Calculated properties

Formula; Space group; Case; Functional; Remark; Surface energy σ [J/m2]
(1 1 -1)-oriented Al1 In3 N4 surface; Cm; -; r²SCAN; -; 1.51
(1 0 0)-oriented In5 S12 Tb3 surface; P2_1/m; -; r²SCAN; -; 0.65
(1 1 1)-oriented Bi1 Ca2 O4 surface; Pbam; -; r²SCAN; -; 0.69
CuSn2As3; Cc; (100) surface; r²SCAN+rVV10; -; 0.78
(1 0 5)-oriented Dy2 O2 Pb1 surface; I4/mmm; -; r²SCAN; -; 1.04
(1 1 2)-oriented Mg1 Pd5 Te1 surface; P4/mmm; -; GGA-PBEsol; -; 1.25
(30-31)-oriented Ge4 Ho1 Rh6 surface; P-6m2; -; r²SCAN; -; 1.85
(1 0 0)-oriented Be3 Ti5 surface; P4/mmm; -; r²SCAN; -; 2.48
(01-12)-oriented Ba3 S1 Se2 surface; P-3m1; -; r²SCAN+rVV10; -; 0.45
(1 1 -1)-oriented N2 Zr5 surface; C2/c; -; r²SCAN; -; 2.02
(11-21)-oriented Ge1 Mg2 O4 surface; P-3m1; -; r²SCAN; may be polar; 1.69
(2 1 1)-oriented Co1 Si4 Tc1 surface; I4/mcm; NM calculation; r²SCAN; -; 1.37
(01-12)-oriented Cd15 Mg2 Sr2 surface; R-3m; -; r²SCAN; perhaps lowered by a distortion; 0.69
(1 2 3)-oriented kesterite Cu2BeSnS4 surface; -; -; r²SCAN; may be polar; 0.58
(1 0 0)-oriented Fe3 Ni13 surface; Im-3m; -; r²SCAN; -; 2.58
(0 6 1)-oriented Ge1 Ho1 Si1 surface; Cmcm; -; r²SCAN; -; 0.86
(1 0 1)-oriented As1 Sc5 Se5 surface; C2/m; -; r²SCAN+rVV10; -; 0.72
(1 0 2)-oriented Bi2 Cd1 Sr1 surface; I4/mmm; -; r²SCAN+rVV10; -; 0.64
HfZn2Ga; P4/mmm; (110) surface; r²SCAN+rVV10; -; 2.05
(2 3 0)-oriented Au4 In9 Nd11 surface; Cmmm; -; r²SCAN; -; 0.99
(0 1 1)-oriented Bi1 C1 Y3 surface; Cmcm; -; r²SCAN; -; 0.94
MgBeSe2; I-42d; (102) surface; r²SCAN+rVV10; -; 0.62
(10-14)-oriented B1 Cl2 K1 O3 Zn2 surface; R32; -; r²SCAN; -; 0.40
Ag2MnGeS4; I-4; (101) surface; r²SCAN; -; 0.45
(0 2 1)-oriented C1 Ga1 Zr3 surface; Cmcm; -; r²SCAN; -; 2.08
Zr3Ni3Sb4; I-43d; (110) surface, no spin; r²SCAN; may be polar; 1.44
CuGaSeS; I212121; (110) surface; r²SCAN; -; 0.47
(0 1 1)-oriented Co3 Ga8 Y3 surface; Immm; -; r²SCAN; -; 1.30
(0 0 1)-oriented As1 Cu1 Ga2 Se2 surface; I-4m2; -; r²SCAN; may be polar; 1.14
SrMg2P2; P-3m1; (10-11) surface; r²SCAN; -; 0.62
(4 0 -1)-oriented Cu3 Ga3 Se2 Te4 surface; C2; -; r²SCAN+rVV10; -; 0.56
(11-21)-oriented Al7 La2 surface; P-3m1; -; r²SCAN; -; 1.01